First-principles data

ordinary bond between two As atoms in the near-interface region of Al₂O₃ on (001)-oriented, As-terminated In₀.₅Ga₀.₅As, 1.2 Å into the In0.5Ga0.5As from interface 2, the lower As-terminated (001) face of In0.5Ga0.5As against Al2O3, total charge 0, reaction: As-As + H2O → As-OH + H-As by DFT (r2SCAN) (remark: one path at one site in one model; an end point may not be fully relaxed; the path dips below its start; not checked against measurements) -> total-energy change from initial to final state 0.58 eV